First-principles data

PET-MAD-S 1.6+D3(BJ) (machine-learned potential) run on ScAgP2S6 (P-31c), free-standing 2D crystal, 1L nanosheet finished: energy of cleavage = 0.31 J/m^2
PBE+D3(BJ) run on Sn3Se5S (R3), free-standing 2D crystal, layer count 2 finished: energy of cleavage = 0.36 J/m^2
rVV10 run on CoPd5I2 (I4/mmm), free-standing 2D crystal, layer count 2 finished: energy of cleavage = 0.53 J/m^2
r2SCAN+D3(BJ) run on WSeTe (R3m), free-standing 2D crystal, layer count 3 finished: energy of cleavage = 0.53 J/m^2
PET-MAD-S 1.6+D3(BJ) (machine-learned potential) run on ordered W0.25Mo0.75S0.25Se1.75 (Cm), free-standing 2D crystal, layer count 2 finished: energy of cleavage = 0.48 J/m^2
PBE+D3(BJ) run on MoSeTe (R3m), sheet, 4 layers finished: energy of cleavage = 0.69 J/m^2
PET-MAD-S 1.6+D3(BJ) (machine-learned potential) run on 2H-WSSe, free-standing 2D crystal, layer count 2 finished: energy of cleavage = 0.51 J/m^2
r2SCAN+D3(BJ)-ATM run on β-indium(II) selenide, free-standing 2D crystal, layer count 2 finished: energy of cleavage = 0.22 J/m^2